DFT results

LuCoH6 in R-3m, #166, (0001) in-plane biaxial strain of +1.5% / PET-OMAD-S+D3(BJ) (machine-learned potential) / energy relative to the unstrained cell 3.105 meV/atom / mean in-plane stress, positive in tension 4.297 GPa
MgGeN2 in R3m, +1% uniaxial strain along [0001], other dimensions held / TPSS / energy relative to the unstrained cell -0.100 meV/atom / uniaxial stress, positive in tension 2.995 GPa